Formula & Space group & System & Functional & Result & observed \\
\hline
TaO₅As & C2/c, No. 15 & - & r2SCAN & energy of formation -2.21 eV per atom & - \\
KMo4C14S8 & P3 & - & r2SCAN+rVV10 & volume 15.7 Å³ per atom & - \\
Al₂₀BeLuB₄₁ & P6̄, No. 174 & - & r2SCAN & volume 8.6 Å³ per atom & - \\
BiPt₃Mg₂ & P4/nmm, No. 129 & - & r2SCAN & energy of formation -0.64 eV per atom & - \\
Mn₁₇O₃₂As₆ & P1̄, No. 2 & - & r2SCAN+U & net moment 0.00 μB per atom & - \\
Rb2Cd2BrCl5 & Pmc21 & - & r2SCAN+rVV10 & volume 27.9 Å³ per atom & - \\
Ir₂KO₄ & Pmmn, No. 59 & - & r2SCAN & shear modulus 32 GPa; Young's modulus 86 GPa & - \\
TcSb & P2₁3, No. 198 & - & HSE06 & calculated band gap 1.19 eV & - \\
Sc3Hg4N2 & P-3m1 & - & r2SCAN+rVV10 & volume 17.2 Å³ per atom & - \\
Al2Te3 & Cc & - & r2SCAN & density 4.43 g/cm³; energy above competing phases 15 meV/atom; cohesive energy 3.35 eV/atom & Al2Te3 (hexagonal, P63mc): density 4.5 g/cm³; Al2Te3 (phase not stated): cohesive energy 3.36 eV per atom (heats of formation) \\
TaO(PO4) & Pnma & - & an optimally tuned hybrid (PBE-based, with a spin-orbit correction) & calculated excess of the least direct gap over the band gap, by the optimally tuned hybrid 0.00 eV & - \\
VAl₃O₆ & R3, No. 146 & - & r2SCAN & bulk modulus 247 GPa & - \\
LiSiB₆ & R3̄m, No. 166 & (112̄3)-oriented surface & r2SCAN & work function 3.95 eV & - \\
NaIn2Ga & Pnma & - & r2SCAN+rVV10 & energy of formation -0.17 eV per atom & - \\
Ta₄Si₂C₃ & P3̄m1, No. 164 & - & r2SCAN & net moment 0.00 μB per atom & - \\
ThCr2Si2-type Co₂ScSi₂ & - & - & r2SCAN & energy of formation -0.72 eV per atom & - \\
bismuth sesquioxide & Pa3̄, No. 205 & - & HSE06 & calculated band gap 4.02 eV & Bi2O3 (α, monoclinic, P21/c): band gap 2.8 eV \\
Bi₃NiY₂La₂S & R3m, No. 160 & - & r2SCAN+rVV10 & bulk modulus 70 GPa & - \\
Pb₂Zr₆C₅ & P3̄m1, No. 164 & - & r2SCAN & volume 16.2 Å³ per atom & - \\
Zr2Mn3Si & P63/mmc & - & r2SCAN & mean energy of a set of vacancies 2.35 eV & - \\
Pt₄Sc & P4/m, No. 83 & - & r2SCAN & net moment 0.00 μB per atom & - \\
SnCa₂Br₆ & R3̄m, No. 166 & - & an estimate of Ce³⁺'s light (r2SCAN+U ΔSCF and a learned potential's force constants, scaled to measurement) & estimated energy of Ce³⁺'s 5d-4f emission 3.09 eV & - \\
TiAcO₃ & I4/mcm, No. 140 & - & r2SCAN & volume 12.8 Å³ per atom & - \\
TiHf₂S₆ & P3̄m1, No. 164 & - & r2SCAN+D4 & calculated band gap 0.71 eV & - \\
Rh2Ge3Te3 & P-1 & - & r2SCAN+rVV10 & density 7.37 g/cm³; energy above competing phases 103 meV/atom; cohesive energy 4.24 eV/atom; states at Fermi level 0.08 per eV per atom & - \\
Lu₂BaO₄ & Cmcm, No. 63 & - & r2SCAN & net moment 0.00 μB per atom & - \\
ZnMgBa₂As₂F₂ & P4̄m2, No. 115 & - & DD-r2SCANH with spin-orbit coupling & calculated band gap 2.31 eV & - \\
Bi₂SnPt₃ & P6₃/mmc, No. 194 & - & r2SCAN+rVV10 & bulk modulus 130 GPa & - \\
Sc3CO2 & Cmcm & - & r2SCAN & calculated band gap 0.00 eV & - \\
Pd₂Ca₃C₁₂ & P6/mmm, No. 191 & - & r2SCAN & energy of formation -0.18 eV per atom & - \\
RhNiY₂As₂ & Pmc2₁, No. 26 & - & r2SCAN & density 7.51 g/cm³; cohesive energy 5.17 eV/atom; states at Fermi level 0.392 per eV per atom & - \\
SnHf₂CaS₆ & Pmc2₁, No. 26 & - & HSE06 & calculated band gap 1.68 eV & - \\